First-principles data

RPBE gives AlB2-type MnB2(0001) surface (slab: large) an energy of hydrogen adsorption with the revised Perdew–Burke–Ernzerhof (RPBE) functional of -0.52 eV, an energy of nitrogen adsorption with the revised Perdew–Burke–Ernzerhof (RPBE) functional of -0.14 eV and a difference in energy of adsorption (H minus N) at the GGA-RPBE level of -0.377 eV.